Computed values

| Crystal | Space group | Case | Functional | Calculated maximum gap around the Fermi energy [eV] | Calculated HOMO-LUMO energy gap ΔEHL [eV] |
|---|---|---|---|---|---|
| AlInCu₂SSe₃ | #1 | neutral Xeᵢ defect, periodic cell with 40 atoms | HSE06 | 1.356 | 1.356 |